Computed values

a shorted capacitor of polar (Pca21) Hf0.5Zr0.5O2 (001) between W(110) electrodes, 8 cation planes thick, ordered alloy, bcc W strained to fit the film, abrupt single-domain model, polarization counted from cubic fluorite, with Sr in place of all the outermost cations and 1 O removed for each outermost cation at its top interface, polarized toward the top interface, at the interface that the polarization points away from / r2SCAN+rVV10 (remark: not checked against measurements; the film became distorted at an interface) / areal density of contacts from the film's O to the electrode's W: 18.9 per nm² / shortest length of contacts from the film's O to the electrode's W: 2.06 Å / mean length of contacts from the film's O to the electrode's W: 2.17 Å / areal density of contacts from the film's Hf to the electrode's W: 15.1 per nm² / shortest length of contacts from the film's Hf to the electrode's W: 2.96 Å / mean length of contacts from the film's Hf to the electrode's W: 3.54 Å